Simulation summary

| Compound | Space group | System | Theory | Result |
|---|---|---|---|---|
| tetragonal NiAu2Zn | I-4m2, tetragonal | - | HSEsol | density of states within about 0.2 eV of the Fermi energy 0.240 states/eV per atom; average Fermi velocity 10.81 10⁵ m/s |
| monoclinic Y4PAsBi2 | P2/m, monoclinic | in the Sc4PAsBi2 lattice | HSE06 | density of states within about 0.2 eV of the Fermi energy 0.129 states/eV per atom |